First-principles data

OsAl (Pm-3m), Br trapped at a vacancy of Os, Br next to 8 Al and 6 Os, including the vacancy's formation, Br taken from Br2 gas, removed Os referred to the pure element; r²SCAN+rVV10 on rescaled r²SCAN geometries (remark: not checked against measurements); dissolution energy neglecting zero-point vibrations: 3.54 eV; ZPE-corrected solution energy (ZPE from r2SCAN): 3.55 eV
Mo2N (I41/amd), Pt on N's site; RPBE on r²SCAN geometries (remark: not checked against measurements; the host's order may not be its lowest; the perfect host can distort, which makes this less sure); dissolution energy of Pt with bulk Pt and N2 as reference states: 5.11 eV
hexagonal niobium diboride (NbB2) (P6/mmm), Cr in an interstitial position (Cr_i); optB86b-vdW on r²SCAN geometries (remark: not checked against measurements; it pushes an atom of B off its site); solution energy of Cr relative to bulk Cr: 6.88 eV
one excess W atom in hydrogenated a-SiCN at 39 at.% H, defect charge +3, EF at mid-gap, mean over cells (lowest-energy site in each); DD-PBE0 on r²SCAN geometries (remark: not checked against measurements; the glass is a bond-switching model; the glass settled further in some cells; this method may prefer other sites); solution energy relative to a free W atom: 0.57 eV
one Ca interstitial in phosphorus-doped silica glass with one P per eight Si, defect charge 0, energetically preferred site of each cell, arithmetic mean over cells; HSE06 on r²SCAN geometries (remark: not checked against measurements; the glass is a bond-switching model); solution energy relative to a free Ca atom: -4.39 eV
cubic TiRu (Pm-3m), Zn substitutional on Ti (Zn_Ti); optB86b-vdW on r²SCAN geometries (remark: not checked against measurements; may not be converged with the cell's size); Zn impurity formation energy, referenced to bulk Zn and bulk Ti: 0.80 eV
cubic tantalum(IV) carbide (TaC) (Fm-3m), Cd in an interstitial position (Cd_i); optB86b-vdW on r²SCAN geometries (remark: not checked against measurements; it pushes an atom of C off its site); solution energy of Cd relative to bulk Cd: 11.75 eV
hexagonal molybdenum monophosphide (MoP) (P-6m2), Mg substitutional on Mo (Mg_Mo); RPBE on r²SCAN geometries (remark: not checked against measurements); Mg impurity formation energy, referenced to bulk Mg and bulk Mo: 1.56 eV
an extra Bi atom in amorphous Ni55W45, relaxed from the largest voids, mean over sites; RPBE on r²SCAN geometries (remark: not checked against measurements; a learned potential made the glass); solution energy relative to bulk Bi: 2.22 eV
Fe_i in amorphous HfO2, defect charge -1, EF at mid-gap, mean over cells (lowest-energy site in each); PBEsol on r²SCAN geometries (remark: not checked against measurements; a learned potential made the glass; charge or spin leaves the guest in some cells; the glass settled further in some cells; this method may prefer other sites); solution energy relative to bulk Fe: 3.87 eV; solution energy relative to a free Fe atom: -1.79 eV
trigonal niobium subnitride (Nb2N) (P-31m), Ca substitutional on Nb (Ca_Nb), Δμi ≤ 0 and vacancy E_f ≥ 0 as the only bounds on the rich limits, no limits from other compounds; optB86b-vdW on r²SCAN geometries (remark: not checked against measurements); solution energy of Ca under Nb-rich conditions, relative to bulk Ca: 1.44 eV; solution energy of Ca under N-rich conditions, relative to bulk Ca: -0.14 eV
vitreous InGaZnO4, one Kr atom, lowest-energy site in one cell, centered 1.2 Å from the nearest atom of the pristine glass, shortest contact Kr–O 2.70 Å; PBE0-D3(BJ) on r²SCAN+rVV10 geometries (remark: not checked against measurements; a learned potential made the glass; bonds of the glass change); solution energy E_sol (gas-phase reference, negative = bound): 1.85 eV